Computed values

r2SCAN predicts that Mg2Sc2Y (Cmcm) has a net magnetic moment μ of 0.26 μB/atom.
r2SCAN+rVV10 gives Ru2Te3Se (Pm) a mean interband ε″ (800–2500 nm) of 17.
r2SCAN+rVV10 predicts that ZnCd2AsI3 (Pm) has an energy offset between the first and second valence bands of 0.31 eV.
r2SCAN+rVV10 predicts that AgFr5O2Te (P4/mmm) has a number of electrons in occupied 5p states per Te atom of 5.3 and an occupied Te 5p band centre relative to the VBM of -1.14 eV.
r2SCAN+rVV10 gives BiCsGeI6 (P312) a volume of 49.0 Å³/atom.
r2SCAN shifted to the HSE06 gap predicts that Ag5LiF6 (C2/m) has a n (λ = 589 nm, E nearly ⊥ bc) of 1.96, a refractive index n for 589 nm light polarised at 6° to the c axis of 1.98 and a refractive index for 589 nm light polarised parallel to the b-axis of 1.99.
r2SCAN gives Au3Pd12Ta (P4/mmm) a spin contribution to the total magnetic moment with SOC of 0.76 μB per formula unit.
r2SCAN predicts that AgAsSeO6 (P312) has a bulk/shear modulus ratio of 2.72, a longitudinal sound velocity of 5.21 km s⁻¹, a shear-wave speed c_s of 2.59 km s⁻¹, an average sound velocity of 2.90 km s⁻¹, a θ_Debye of 378 K and a minimum lattice thermal conductivity κ_min of 1.1 W/m-K.
r2SCAN+U gives Li3Mn2O5 (P-1) a ΔE_f of -2.16 eV per atom.
r2SCAN+rVV10 predicts that ThPo2 (P-3m1) has an electron effective mass m* of 1.00 m0.
r2SCAN+U predicts that MnRbCsF6 (F-43m) has a Mn magnetic moment of 2.50 μB.
r2SCAN predicts that Ga2CuY (Cmmm) has a Drude plasma frequency of 5.40 eV, an rms Fermi velocity ⟨v_F²⟩^(1/2) of 6.80 ×10⁵ m/s, a bulk resistivity × electron mean free path of 12.0 ×10⁻¹⁶ Ω m², a lowest plasma frequency ω_p of 4.82 eV, a max. plasma freq. of 5.70 eV and a resistivity–mean free path product along the best axis of 10.5 ×10⁻¹⁶ Ω m².
r2SCAN predicts that Rh2MgSc2 (Immm) has a bare intraband plasma frequency ħω_p of 4.29 eV, a minimum Drude plasma frequency over polarization directions of 3.82 eV, an energy of the lowest plasmon mode of 10.04 eV, a solar energy absorption of an opaque layer of 44 %, a daylight transmittance of a 10 nm film of 26 % and a width of the energy range where the principal components of Re ε differ in sign of 0.00 eV.
r2SCAN gives ZnIr2NiSc4 (R-3m) an Im ε_inter at ħω = 0.5 eV of 72, an Im ε_inter at ħω = 0.75 eV of 54, an Im ε_inter at ħω = 1 eV of 33, an Im ε_inter at ħω = 1.25 eV of 17, an Im ε_inter at ħω = 1.5 eV of 14 and an Im ε_inter at ħω = 2 eV of 8.8.
r2SCAN predicts that Zn2Ir (Cmcm) has a Re ε_r at 633 nm wavelength of 0.77 and an Im(ε) at 633 nm of 21.
r2SCAN predicts that ReNd3O7 (Cmcm) has an average Bader charge of Nd of 2.22 e, an average Bader charge of Re of 2.55 e and an average Bader charge of O of -1.32 e.
r2SCAN+rVV10 shifted to the HSE06 gap predicts that RaPbSe2 (Pmm2) has a computed onset–gap separation (E_onset − E_gap) of 0.09 eV, a direct optical absorption onset E_onset at 10 μm⁻¹ of 2.29 eV, a 589 nm absorption coefficient due to k-conserving transitions of 3.9 per μm and a limiting efficiency of a 0.5-micrometre-thick solar cell based on the direct absorption spectrum of 26.7 %.
r2SCAN gives GaMo4GeC2 (P-6m2) an orbital-resolved DOS at E_F for Mo 4d (eV⁻¹ per Mo atom) of 0.81, an orbital-resolved DOS at E_F for Ga 4s (eV⁻¹ per Ga atom) of 0.068, an orbital-resolved DOS at E_F for Ga 4p (eV⁻¹ per Ga atom) of 0.18, an orbital-resolved DOS at E_F for Ge 4s (eV⁻¹ per Ge atom) of 0.042, an orbital-resolved DOS at E_F for Ge 4p (eV⁻¹ per Ge atom) of 0.19 and an orbital-resolved DOS at E_F for C 2p (eV⁻¹ per C atom) of 0.11.
r2SCAN predicts that Y2MgZn2 (P4/mbm) has a position of the reflectivity dip of 720 nm and a dip reflectance of 51 %.
r2SCAN+rVV10 shifted to the HSE06 gap predicts that C14H26CuO20S2 (P-1) has a 589 nm refractive index along an indicatrix axis inclined at 5° to a of 1.50, a n(589 nm) at 19° from the b axis of 1.71 and a refractive index n for 589 nm light polarised at 10° to the c axis of 1.76.
r2SCAN gives InCoFe2N (P4/mmm) a Fe magnetic moment of 2.13 μB, a Co magnetic moment of 1.15 μB, an In magnetic moment of -0.10 μB and a N magnetic moment of 0.07 μB.
r2SCAN predicts that Y5Si2Sb (I4/mcm) has a computed electronic band gap of 0.00 eV.
r2SCAN predicts that InRu5Zr4 (P4/mmm) has a rigidity modulus of 90.5 GPa, an elastic modulus (E) of 234 GPa, a negative ratio of transverse to axial strain of 0.29, a mass per unit volume of 9.53 g/cc, a B of 189 GPa and an A_U of 0.25.
r2SCAN+U+rVV10 predicts that CrGe2F6 (C2/c) (remark: elastically unstable) has an elastic tensor component C46 of -4.0 GPa.